Calculations on FeSn(PO4)2 in P21/m with r2SCAN+U yield a shortest P–O distance of 1.50 Å, a shortest Fe–O distance of 1.98 Å and a shortest Sn–O distance of 1.99 Å.

Calculations on LiPd6Be5 in No. 71 with DFT (r2SCAN) yield an absorption cross section per unit volume of a small sphere in water from 400 to 700 nm of 20 μm²/μm³ and an absorption cross section per unit volume of a small sphere in water from 700 to 1350 nm of 5.7 μm²/μm³.

With r2SCAN+U, we obtain for MgNiF5 in No. 15 a modulus of the nickel nuclear quadrupole coupling e²Qq/h of 45.9 MHz and a highest Ni NQR frequency of 23.2 MHz.

Calculations on ScPtGaAl in No. 36 with DFT (r2SCAN) yield a mean atomic volume of 17.0 A^3/atom.

Calculations on C6H6N4S2 in No. 14 with r2SCAN with spin–orbit coupling yield a r2SCAN Eg w/ SOC of 2.90 eV.

With DFT (r2SCAN), we obtain for SrCo2Zn3 in P6/mmm a real relative permittivity (n² − k²) at 633 nm of -8.0 and an optical dielectric constant (imaginary part, 633 nm) of 21.

With DFT (r2SCAN), we obtain for Ac4O2S3F2 in No. 164 a density of states effective mass for electrons of 0.83 m₀, a Nc at 300 K of 1.9e+19 cm⁻³, an energy separation to the next conduction band of 0.55 eV, a hole effective mass mh* of 2.4 m₀, a density of states effective mass of holes of 3.8 m₀ and a Nv at 300 K of 1.9e+20 cm⁻³.

Calculations on In2TiTa2S6 in No. 12 with DFT (r2SCAN) yield a Drude plasma frequency of 2.37 eV, a Fermi-surface rms average of vF of 3.84 ×10⁵ m/s, a ρλ of 36.4 ×10⁻¹⁶ Ω m², a minimum unscreened plasma frequency of 1.62 eV, an ωp,max of 3.34 eV and a ρλ product along the best axis of 21.1 ×10⁻¹⁶ Ω m².